Calculated properties

tetragonal SrTiO3(001) (TiO2 termination), clean at the outset, carrying 0.8 adsorbed HBr per nm² (cell area 1.21 nm²) was studied in r²SCAN+rVV10, where its Q_Bader (mean, before modification) of surface O that ends up bonded to 1 added H equals -1.25 e, its mean atoms-in-molecules (AIM) Bader charge after the modification for surface O having 1 added H in its coordination shell equals -1.30 e, its mean length of the intact back bonds to Sr, Ti before the modification (surface O bonded to 1 H of the added atoms) equals 2.309 Å and its mean length of the intact back bonds to Sr, Ti after the modification (surface O bonded to 1 H of the added atoms) equals 2.605 Å.
initially bare InP(110), after adsorbing 16.3 Br per nm² (1.47 nm² cell) was studied in r²SCAN+rVV10 (remark: a lower structure may exist; a rebuilt layer, which a real surface needn't reach), where its Q_Bader (mean, before modification) of surface P that ends up bonded to 1 added Br equals -0.93 e, its mean atoms-in-molecules (AIM) Bader charge after the modification for surface P having 1 added Br in its coordination shell equals -0.16 e, its starting mean length of the surviving P–In back bonds at surface P to which 1 added Br will be bonded equals 2.570 Å and its ⟨d(P–In)⟩ of the intact back bonds after modification for surface P bonded to 1 of the added Br atoms equals 2.552 Å.
bare 2×2-reconstructed Si(111) containing adatoms and rest atoms, following chlorine adsorption to 11.7 × 10¹⁴ cm⁻² (cell area 1.53 nm²) was studied in r²SCAN+rVV10 (remark: a rebuilt layer, which a real surface needn't reach), where its Bader charge before modification (mean), lifted surface Si bonded to 3 added Cl equals 0.13 e, its final mean Bader charge on lifted surface Si with 3 bonds to added Cl equals 2.24 e, its Si–Si distance prior to modification, averaged over the intact back bonds of a lifted surface Si that ends up bound to 3 added Cl equals 2.470 Å and its post-modification mean bond distance of intact back bonds to Si for lifted surface Si coordinated by 3 added Cl equals 2.453 Å.
AlN(0001):F (3 F per 4 top Al) + 6.0 HF nm⁻² (cell area 1.00 nm²) was studied in r²SCAN+rVV10 (remark: a rebuilt layer, which a real surface needn't reach; the polar slab has an unscreened field), where its Bader charge before modification (mean), lifted surface Al bonded to 2 added F equals 2.53 e, its final mean Bader charge on lifted surface Al with 2 bonds to added F equals 2.62 e, its mean length of the intact back bonds to F, N before the modification (lifted surface Al bonded to 2 F of the added atoms) equals 1.873 Å and its mean length of the intact back bonds to F, N after the modification (lifted surface Al bonded to 2 F of the added atoms) equals 1.883 Å.
Within r²SCAN+rVV10, H-terminated Ge(100)-(2×1), one H per dimer atom, with 2.3 HF per nm² adsorbed (cell area 1.28 nm²) (remark: a rebuilt layer, which a real surface needn't reach) is found to have a Q_Bader (mean, before modification) of surface Ge that ends up bonded to 1 added H of 0.31 e, a mean atoms-in-molecules (AIM) Bader charge after the modification for surface Ge having 1 added H in its coordination shell of 0.64 e, an avg. Ge-Ge back bond length, surface before modification, intact bonds, surface Ge with 1 added H of 2.447 Å and a mean Ge–Ge back-bond length after modification, intact back bonds of surface Ge bonded to 1 added H of 2.431 Å.
β-Si3N4(0001) bearing 6.0 OH and 6.0 NH per nm², following the adsorption of 2.7 HCl per nm² (cell area 1.50 nm²) was studied in r²SCAN+rVV10 (remark: a rebuilt layer, which a real surface needn't reach; the starting surface has a lower form), where its Bader charge before modification (mean), lifted surface N bonded to 3 added H equals -2.01 e and its final mean Bader charge on lifted surface N with 3 bonds to added H equals -1.13 e.
HBr-treated Al2O3(1-102) (alpha phase, bare before treatment, 1.6 molecules adsorbed per nm²) (cell area 1.22 nm²) was studied in r²SCAN+rVV10, where its Q_Bader (mean, before modification) of surface Al that ends up bonded to 1 added Br equals 2.58 e, its mean atoms-in-molecules (AIM) Bader charge after the modification for surface Al having 1 added Br in its coordination shell equals 2.57 e, its starting mean length of the surviving Al–O back bonds at surface Al to which 1 added Br will be bonded equals 1.869 Å and its ⟨d(Al–O)⟩ of the intact back bonds after modification for surface Al bonded to 1 of the added Br atoms equals 1.962 Å.
dimerized Si0.5Ge0.5(100) (2×1) with one H at each end of every dimer, after O adsorption at an areal density of 13.1 atoms per nm² (cell area 1.23 nm²) was studied in r²SCAN+rVV10 (remark: a rebuilt layer, which a real surface needn't reach; one random arrangement of the alloy), where its Q_Bader (mean, before modification) of surface Ge that ends up bonded to 1 added O equals 0.11 e.